Computed values

With PBEsol, we obtain for K2TaRuO6 (space group Fm-3m, no. 225) an electronic DOS in a window of about ±0.2 eV centered on the Fermi energy of 0.441 states/eV per atom, a spin polarization around the Fermi energy of 22.92 % and a largest on-site spin moment of 0.729 μ_B.

With rVV10, we obtain for ordered GaSbS1.5Te1.5 (space group R-3m, no. 166) an enthalpy of formation of -0.24 eV per atom.

With rSCAN, we obtain for Ag2CdGeSeTe3 (space group Cm, no. 8) (ε_[100] = +1%, uniaxial) (remark: doubtful: the gap is so narrow that the bands may be crossed or inverted) a computed band-gap energy of 0.12 eV.

Calculations on InBrCl2 (space group P1, no. 1) with LDA (remark: doubtful: it includes the strain energy of another functional's geometry) yield an enthalpy of formation of -1.24 eV per atom.